The recoil ejection of Ge from the surface of bare Ge(100), with buckled dimers (p(2×2)) (kick along the outward normal to the Ge atom, which has 4 Ge-Ge bonds to the surface and lies 1.62 Å below the highest atom, 1.28 nm² cell at 0 K) was studied in r2SCAN molecular dynamics (remark: not checked against measurements), where its outward kinetic energy of escaped germanium (estimated, 9.06 eV recoil) equals 0.14 eV and its outward kinetic energy of escaped germanium (estimated, 9.558 eV recoil) equals 0.91 eV.